First-principles data

Mn2CrSe6 (20-1) surface (C2/m), top layer 3 Se, then Mn2Cr by r2SCAN+rVV10 → work function 5.82 eV
C15 CaAl2 (Fd-3m), (100) surface, ending in 2 Al over Ca by r2SCAN → work function 3.99 eV
MgAg2Ga (Fm-3m), (111) surface, ending in Mg over Ag by r2SCAN → work function 3.17 eV
ZnVSF5 (P-1), (001) surface, ending in Zn over 2 F by r2SCAN → work function 5.93 eV
Cu5Sn2S7 (20-1) surface (C2), top layer a half-occupied layer of Cu, then S by r2SCAN → work function 5.55 eV
Ti2AlN (10-11) surface (R-3m), top layer Al, then Ti by r2SCAN → work function 3.97 eV
Y2Rh3Ge (10-11) surface (R-3m), top layer Y, then Rh2Ge by r2SCAN → work function 2.27 eV
L21 Cu2ZrIn (111) surface, top layer Cu, then Zr by r2SCAN → work function 4.93 eV
Tb5Sb3 (P63/mcm), (0001) surface, ending in 2 Tb over Tb3Sb3 by r2SCAN+rVV10 → work function 2.90 eV
Ti4AlBi2 (100) surface (I4/mcm), top layer a half-occupied layer of Bi, then Ti, a half-occupied layer of Bi and Ti by r2SCAN → work function 4.54 eV
Tb2Cu2In (110) surface (P4/mbm), top layer Cu, then Tb2Cu2 by r2SCAN → work function 4.13 eV
YCu2Sn2 (001) surface (P4/nmm), top layer Cu, then 2 Sn by r2SCAN → work function 3.86 eV
half-Heusler LiAuSb (331) surface, top layer Li, then Au by r2SCAN → work function 4.60 eV
CaFe4Al8 (110) surface (I4/mmm), top layer 2 Al, then 2 Al and 2 Fe by r2SCAN → work function 4.06 eV
stannite Cu2CdSiTe4 (110) surface (I-42m), top layer Te, then 2 Cu by r2SCAN+rVV10 → work function 5.28 eV
YZr3Ir2 (010) surface (Pmc21), top layer Y, then ZrIr by r2SCAN → work function 2.99 eV